Simulation summary

Substitutional zinc on the germanium site (site 3 of 3) in Sr4SiGe3 (#25) (site fraction 1/12) was studied in DFT-r2SCAN, where its electronic DOS in a window of about ±0.4 eV centered on the Fermi energy equals 0.310 states/eV per atom.

2H-TaSe2 (#194) was studied in HSE06+D3(BJ), where its electronic DOS in a window of about ±0.4 eV centered on the Fermi energy equals 0.567 states/eV per atom.

A neutral vacant gold site (site 3 of 3) in Mg2Sc2Au3Zn (#115) (cell size N_atoms = 32) was studied in DFT-r2SCAN, where its electronic DOS in a window of about ±0.4 eV centered on the Fermi energy equals 0.499 states/eV per atom.

Mn4Pd5Ag (#123) was studied in DFT-PBEsol (remark: not the ground state), where its electronic DOS in a window of about ±0.4 eV centered on the Fermi energy equals 0.456 states/eV per atom, its spin polarization around the Fermi energy equals -23.09 %, its elastic constant C11 equals 144.5 GPa, its elastic constant C12 equals 186.3 GPa, its elastic constant C13 equals 133.7 GPa and its elastic constant C33 equals 194.4 GPa.

Co7Ag (#1) was studied in DFT-r2SCAN, where its electronic DOS in a window of about ±0.4 eV centered on the Fermi energy equals 0.787 states/eV per atom, its spin polarization around the Fermi energy equals -66.31 % and its highest spin moment of any atom equals 1.940 Bohr magnetons.

Co2Al2Si (P-3m1) was studied in r2SCAN+rVV10, where its electronic DOS in a window of about ±0.4 eV centered on the Fermi energy equals 0.558 states/eV per atom.

Substitutional indium on the magnesium site in MgSc4Ag2Zn (#166) (site fraction 1/4) was studied in MS-PBEl, where its electronic DOS in a window of about ±0.4 eV centered on the Fermi energy equals 0.848 states/eV per atom.

Substitutional platinum on the nickel site in Rh2NiSn (#225) (site fraction 1/8) was studied in TASK, where its electronic DOS in a window of about ±0.4 eV centered on the Fermi energy equals 0.883 states/eV per atom, its spin polarization around the Fermi energy equals -65.34 %, its net spin magnetic moment per cell equals 9.145 Bohr magnetons and its highest spin moment of any atom equals 0.981 Bohr magnetons.

TiCo2P2 (#164) was studied in vdW-DF2, where its electronic DOS in a window of about ±0.4 eV centered on the Fermi energy equals 0.853 states/eV per atom.

Within DFT-r2SCAN, substitutional manganese on the copper site in tetra-auricupride (AuCu) (site fraction 1/16) is found to have an electronic DOS in a window of about ±0.4 eV centered on the Fermi energy of 0.284 states/eV per atom, a spin polarization around the Fermi energy of -5.78 %, a net spin magnetic moment per cell of 4.571 Bohr magnetons and a highest spin moment of any atom of 4.276 Bohr magnetons.

Within DFT-HSE06, Sc4PtPd2Zn (#12) is found to have an electronic DOS in a window of about ±0.4 eV centered on the Fermi energy of 0.504 states/eV per atom.

Neutral interstitial boron in Y6BiSe5 (#12) (cell size N_atoms = 36) was studied in DFT (LDA), where its electronic DOS in a window of about ±0.4 eV centered on the Fermi energy equals 0.435 states/eV per atom.

Hf substituting for Zr (next to 8 In, 1 Mg and 3 Zr) in MgZr5In6 (P-1) (1 in 10) was studied in DFT-HSE06, where its electronic DOS in a window of about ±0.4 eV centered on the Fermi energy equals 0.445 states/eV per atom.

Substitutional iridium on the strontium site in Sr2CuO3 (#71) (site fraction 1/10) was studied in DFT-HSE06, where its electronic DOS in a window of about ±0.4 eV centered on the Fermi energy equals 0.130 states/eV per atom.

Within WC, CuAl2O4 (#141) is found to have an electronic DOS in a window of about ±0.4 eV centered on the Fermi energy of 0.489 states/eV per atom, a spin polarization around the Fermi energy of -66.60 % and a highest spin moment of any atom of 0.612 Bohr magnetons.

Ti3SnO (Cmcm) was studied in DFT-PBEsol, where its electronic DOS in a window of about ±0.4 eV centered on the Fermi energy equals 0.786 states/eV per atom.